Calculated properties

## low-density amorphous InGaZnO₄ (5.24 g/cm³), O atom (bonded to 3 In and 1 Ga at 1.86 to 2.36 Å), defect-free, quenched sample 5
LAK on r2SCAN geometries results
remark: such values missed their lab check; a learned potential made the glass
C_Q(¹⁷O): 2.16 MHz